DFT results

r2SCAN+rVV10 run on tungsten on the hafnium site near the a-HfO₂/1L-WSe₂ interface, a-HfO₂ side, 1.8 Å from interface 1, site with 5 O nearest neighbors (remark: one site in one model; a metastable level in HSE06; includes a wider rearrangement of the stack; not converged with the cell's size; the same calculation in HSE06 missed its lab check) finished: defect level (0/-1) above the valence band edge of monolayer WSe₂ = 1.31 eV